Computed values

Within r²SCAN, PdRhMg4La2 (Amm2) is found to have a width of hyperbolic range of 0.00 eV and a mean interband ε2 from 800 to 2500 nm of 33. Within r²SCAN, CdBa2S2F2 (P-4m2) is found to have an electron mass (in the ab plane) of 0.35 m_e and an electron mass (along c) of 0.65 m_e. Within r²SCAN+rVV10, TlSbTe2 (R-3m) is found to have a shear modulus of 21.7 GPa, a Young's modulus of 54.2 GPa, a Poisson ratio of 0.25, a density of 7.25 g/cm³, a hydrostatic bulk modulus of 35.3 GPa and a universal anisotropy index of 2.8. Experiment gives TlSbTe2 (R-3m) a density of 7.26 g/cm³. Within r²SCAN+U, Zr2NpBa3O9 (P-3m1) is found to have an energy above hull of 19 meV/atom and a density of 6.87 g/cm³. GaCrMoC (P6_3mc) was studied in r²SCAN, where its nearest neighbours (Cr–C) equals 2.00 Å, its nearest neighbours (Mo–C) equals 2.13 Å and its nearest neighbours (Cr–Ga) equals 2.73 Å. Within r²SCAN, PdCaSrO3 (C2/m) is found to have a mean Bader charge (Sr) of 1.55 e, a mean Bader charge (Ca) of 1.57 e, a mean Bader charge (Pd) of 0.73 e and a mean Bader charge (O) of -1.28 e. CaGeF6 (R-3) was studied in r²SCAN, where its electron density of states mass equals 0.68 m_e, its effective density of conduction states at 300 K equals 1.4e+19 per cm³, its distance to the next conduction band equals 2.93 eV, its hole mass equals 39 m_e, its hole density of states mass equals 44 m_e and its effective density of valence states at 300 K equals 7.4e+21 per cm³. ZrAgRbTe2S (P2_1/m) was studied in r²SCAN+rVV10, where its mean electron effective mass equals 0.63 m_e. Within r²SCAN, Ag5IrLa6 (Cmmm) is found to have an electrons per atom (filled shells, La 5d) of 2.3, a band centre from the Fermi level (filled shells, La 5d) of -1.89 eV, an electrons per atom (filled shells, La 4f) of 0.2, a band centre from the Fermi level (filled shells, La 4f) of -1.72 eV, an electrons per atom (filled shells, Ir 5d) of 8.0 and a band centre from the Fermi level (filled shells, Ir 5d) of -2.51 eV. SrIr4B4 (P42/n) was studied in r²SCAN, where its formation energy equals -0.53 eV/atom. RhNb5 (Cmmm) was studied in r²SCAN, where its volume equals 17.2 Å³/atom. Within r²SCAN, GaNbTi2 (P4/mmm) is found to have a nearest neighbours (Ti–Ga) of 2.79 Å and a nearest neighbours (Ti–Nb) of 2.79 Å. Within r²SCAN, Au8In3Ge2 (C2/m) is found to have a width of hyperbolic range of 0.00 eV and a mean interband ε2 from 800 to 2500 nm of 64. C13H11N3OS (P-1) was studied in r²SCAN+rVV10, where its electron mass (at 12° from b) equals 4.8 m_e, its electron mass (at 12° from c) equals 9.9 m_e and its electron mass (at 10° from the normal to the bc plane) equals 23 m_e. Within r²SCAN, InCuLa2 (Fm-3m) is found to have an electrons per atom (filled shells, La 5d) of 2.1, a band centre from the Fermi level (filled shells, La 5d) of -1.74 eV, an electrons per atom (filled shells, La 4f) of 0.1, a band centre from the Fermi level (filled shells, La 4f) of -1.06 eV, an electrons per atom (filled shells, Cu 3d) of 9.7 and a band centre from the Fermi level (filled shells, Cu 3d) of -2.58 eV. K2SeCl4 (I4/mmm) was studied in r²SCAN+rVV10, where its energy above hull equals 35 meV/atom, its cohesive energy equals 2.90 eV/atom and its density equals 2.47 g/cm³. RbVO5P (P2_12_12_1) was studied in r²SCAN+U, where its formation energy equals -2.56 eV/atom. InTa2C (P6_3/mmc) was studied in r²SCAN, where its calculated band gap with spin-orbit coupling equals 0.00 eV. Within r²SCAN+rVV10, UIn2SrCl8 (Pmmm) is found to have a magnetisation of 0.068 T. Within r²SCAN, Pd5Pt6Sb (Immm) is found to have a mean Bader charge (Pd) of 0.08 e, a mean Bader charge (Pt) of -0.24 e and a mean Bader charge (Sb) of 1.02 e. Within r²SCAN, NiMg2Y (Cmcm) is found to have an elastic constant (C44) of 35.3 GPa, an elastic constant (C55) of 57.9 GPa and an elastic constant (C66) of 23.0 GPa. Within r²SCAN, VNbP (Pnma) is found to have a field gradient Vzz (Nb) of -2.04 ×10²¹ V/m², a field gradient's asymmetry (Nb) of 0.70, a quadrupole coupling size (Nb) of 15.8 MHz, a highest NQR line (Nb) of 2.52 MHz, a field gradient Vzz (V) of -2.01 ×10²¹ V/m² and a field gradient's asymmetry (V) of 0.52. InTi2Zr (P4/mmm) was studied in r²SCAN, where its mean spins with what they induce (Ti) equals 1.62 μB. Ni4Zr3Ge4 (Immm) was studied in r²SCAN, where its reflectance (450 nm) equals 49 %, its reflectance (550 nm) equals 50 %, its reflectance (633 nm) equals 50 % and its reflectance (650 nm) equals 51 %. Within r²SCAN shifted to the HSE06 gap, Y2SrH8 (Immm) is found to have a calculated onset above band gap of 0.67 eV, an onset of direct absorption at 10 per μm of 2.77 eV, a direct absorption at 589 nm of 0.00 per μm and an efficiency of an ideal solar cell 0.5 μm thick by direct absorption of 10.0 %. Within r²SCAN+rVV10, ZnCdPbCl6 (P-31c) is found to have a formation energy of -1.40 eV/atom. Within r²SCAN+rVV10, PuAgH2Cl8 (P-1) is found to have a magnetisation of 0.12 T. Within r²SCAN, Pt3Y2Si2 (Pbam) is found to have a volume of 17.7 Å³/atom. Within r²SCAN, Y2SrS4 (I-42d) is found to have an electrons per atom (filled shells, Y 4d) of 1.8, an electrons per atom (filled shells, S 3p) of 4.9 and a band centre from the valence band top (filled shells, S 3p) of -1.97 eV. Within r²SCAN+rVV10, Rb2GeI2Cl2 (I4/mmm) is found to have a field gradient Vzz (Cl) of 12.9 ×10²¹ V/m², a field gradient's asymmetry (Cl) of 0.17, a quadrupole coupling size (Cl) of 25.5 MHz and a highest NQR line (Cl) of 12.8 MHz. Within r²SCAN, Sc4Y3LaO12 (Pm) is found to have an elastic constant (C11) of 298 GPa, an elastic constant (C12) of 114 GPa, an elastic constant (C13) of 128 GPa, an elastic constant (C22) of 246 GPa, an elastic constant (C23) of 120 GPa and an elastic constant (C33) of 323 GPa. HgRb2Cs2Sb2 (R-3m) was studied in HSE06, where its calculated least direct gap equals 1.62 eV, its calculated band gap with spin-orbit coupling equals 1.45 eV and its calculated least direct gap with spin-orbit coupling equals 1.45 eV.